r2SCAN+U predicts that La7Mo7O30 (P-1) has a phonon mean free path at 50% cumulative lattice thermal conductivity at 300 K (BTE, r2SCAN+U) of 16.2 nm and a four-phonon contribution to the total scattering rate of heat-carrying phonons at 300 K (BTE, r2SCAN+U) of 6.3 %.
r2SCAN+U predicts that BaCr₂VO₆ (C2/m) has a phonon mean free path at 50% cumulative lattice thermal conductivity at 300 K (BTE, r2SCAN+U) of 16.2 nm and a four-phonon contribution to the total scattering rate of heat-carrying phonons at 300 K (BTE, r2SCAN+U) of 3.8 %.
r2SCAN+U gives Ni₁₅Ti₄O₂₄ (P3̄m1) a phonon mean free path at 50% cumulative lattice thermal conductivity at 300 K (BTE, r2SCAN+U) of 137.0 nm, a four-phonon contribution to the total scattering rate of heat-carrying phonons at 300 K (BTE, r2SCAN+U) of 3.1 % and a r2SCAN+U lattice thermal conductivity divided by linear CTE at 300 K of 2.16 MW/m.
r2SCAN+U predicts that NaAg3Bi2Ni4V6O24 (I212121) has a phonon mean free path at 50% cumulative lattice thermal conductivity at 300 K (BTE, r2SCAN+U) of 6.6 nm and a four-phonon contribution to the total scattering rate of heat-carrying phonons at 300 K (BTE, r2SCAN+U) of 20.8 %.